Simulation summary

At the r2SCAN level, Zr₃NiPtAuZn₃ (space group #174) shows an Au quadrupolar coupling magnitude of 232 MHz and a highest zero-field quadrupole resonance frequency of the Au nuclei of 116 MHz.